Calculated properties

Formula & Space group & System & Theory & Remark & Average electron effective mass [mₑ] & expt. \\
\hline
β-Li3VO4 & - & P = 12 GPa & TASK & doubtful & 3.90 & - \\
Pb2HfTiO6 & P4/mmm & - & DFT-PBEsol & doubtful & 0.75 & - \\
LiBiO2 & P4mm & - & rev-vdW-DF2 & - & 0.65 & - \\
InScZnO4 & R3m & - & DFT (LDA) & - & 0.27 & - \\
ordered Ge0.5Si0.5O2 & P21 & - & DFT-PBE & - & 0.59 & - \\
B1 PbS & - & +2.4% uniaxial strain parallel to [001] & DFT-r2SCAN & - & 0.17 & unstrained PbS (halite, Fm-3m): electron mass = 0.16 m_e (density-of-states) \\
LaSO & Cmce & +1.5% uniaxial strain parallel to [100] & DFT-r2SCAN & - & 0.68 & - \\
WMo3S8 & Pmm2 & +2% biaxial strain in the (010) plane & optB86b-vdW & - & 0.61 & - \\
ScNbO4 & P-4m2 & on the lattice of YNbO4 & DFT-PBEsol & doubtful & 0.60 & - \\
CsCu2Br3 & Cmcm & +1% uniaxial strain along [010], other dimensions held & GLLB-SC & - & 0.41 & - \\
ordered ZnTe0.5Se0.5 & P3m1 & - & DFT-PBE & - & 0.08 & - \\
HfSnTe2Se2 & C2 & - & DFT-PBE & - & 0.59 & - \\